[r2SCAN] V-Ga-Al compound V5GaAl2 in I4/mmm, #139, (100) slab, 7.3-Å-thick slab: workfunction = 4.51 eV
[HSE12s] FrNa2P in Pmmn, (100) surface, 5.0 Å film: calculated band-gap energy = 0.53 eV
[HSE06+D3(BJ)] AgSCO3F3 in R-3, #148, nanosheet, 1L: calculated band-gap energy = 4.72 eV
[RS-DDH] Sr2BiNbO6 in R3, neutral O interstitial, 30-atom cell: calculated E_LUMO − E_HOMO = 1.778 eV